Computed values

r2SCAN predicts that amorphous Ge<sub>0.05</sub>Se<sub>0.81</sub>S<sub>0.14</sub> (remark: a learned potential made the glass) has a static dielectric constant of 8.200. r2SCAN gives amorphous Hf<sub>0.55</sub>Ta<sub>0.38</sub>Si<sub>0.07</sub>O<sub>2.19</sub> (remark: a learned potential made the glass) a static dielectric constant of 16.989.